Compound	Symmetry	Method	Result	measured
Fe-Co compound Fe3Co	I4/mmm, No. 139	r²SCAN	volume magnetization μ0M 2.49 T; spin polarization ratio at the Fermi level -33 %	Fe3Co (phase not stated): saturation magnetisation = 2.504 T (298 K)
Ti-Mn-Co compound TiMn3Co4	Im-3m, No. 229	r²SCAN	volume magnetization μ0M 1.60 T; spin polarization ratio at the Fermi level 78 %	-
copper nickel cobalt fluoride CuNiCoF6	C2/c, No. 15	r2SCAN+U	volume magnetization μ0M 0.46 T	-
Ca-Eu-Pd-Tl compound CaEuPd4Tl2	P-6m2, No. 187	r²SCAN	volume magnetization μ0M 0.48 T; spin polarization ratio at the Fermi level 28 %	-
potassium bismuth plutonium selenide K4BiPu3Se8	R-3m, No. 166	r2SCAN+rVV10	volume magnetization μ0M 0.36 T	-
RbAg5F8	C2/m	r²SCAN	volume magnetization μ0M 0.11 T; spin polarization ratio at the Fermi level -100 %	-
lanthanum cobalt germanide La11Co4Ge6	C2/m, No. 12	r²SCAN	volume magnetization μ0M 0.041 T; spin polarization ratio at the Fermi level 21 %	-
lanthanum cobalt rhodium arsenide LaCoRhAs2	P4/nmm, No. 129	r²SCAN	volume magnetization μ0M 0.14 T; spin polarization ratio at the Fermi level -13 %	-
Y-In-Bi compound Y5In2Bi	I4/mcm, No. 140	r²SCAN	volume magnetization μ0M 0.11 T; spin polarization ratio at the Fermi level 70 %	-
Ni-Rh compound NiRh2	P4/nmm, No. 129	r²SCAN	volume magnetization μ0M 0.42 T; spin polarization ratio at the Fermi level -20 %	-
potassium sodium molybdenum bromide KNaMoBr6	P-31c, No. 163	r2SCAN+U+rVV10	volume magnetization μ0M 0.079 T	-
TiNi2Rh	P4/mmm	r²SCAN	volume magnetization μ0M 0.17 T; spin polarization ratio at the Fermi level -58 %	-
strontium lanthanum plutonium nitride Sr3La2PuN6	C2/m, No. 12	r²SCAN	volume magnetization μ0M 0.11 T	-
Mn2OF3	Amm2, No. 38	r2SCAN+U	volume magnetization μ0M 1.46 T; spin polarization ratio at the Fermi level 100 %	-
GdY2Rh2PdTl3	Amm2	r²SCAN	volume magnetization μ0M 0.43 T; spin polarization ratio at the Fermi level 6 %	-
copper nickel sulfide CuNi5S8	F-43m, No. 216	r²SCAN	volume magnetization μ0M 0.061 T; spin polarization ratio at the Fermi level 77 %	-
uranium plutonium nitride UPuN2	R-3m, No. 166	r²SCAN	volume magnetization μ0M 0.71 T; spin polarization ratio at the Fermi level -16 %	-
Sc2CoPd	P4/mmm	r²SCAN	volume magnetization μ0M 0.13 T; spin polarization ratio at the Fermi level 36 %	-
barium palladium iridium oxide Ba2PdIr3O12	R-3m, No. 166	r²SCAN	volume magnetization μ0M 0.001 T; spin polarization ratio at the Fermi level -2 %	-
gadolinium cobalt oxide GdCo3O6	C2/m, No. 12	r2SCAN+U	volume magnetization μ0M 0.74 T	-
Y-Sc-Ru compound Y3ScRu8	R3m, No. 160	r²SCAN	volume magnetization μ0M 0.080 T; spin polarization ratio at the Fermi level -38 %	-
Y5Zn2In	I4/mcm	r²SCAN	volume magnetization μ0M 0.052 T; spin polarization ratio at the Fermi level -4 %	-
copper titanium niobium selenide Cu6TiNbSe8	P-42m, No. 111	r²SCAN	volume magnetization μ0M 0.014 T; spin polarization ratio at the Fermi level -27 %	-
Co5Ni7	Cmmm	r²SCAN	volume magnetization μ0M 1.31 T; spin polarization ratio at the Fermi level -67 %	-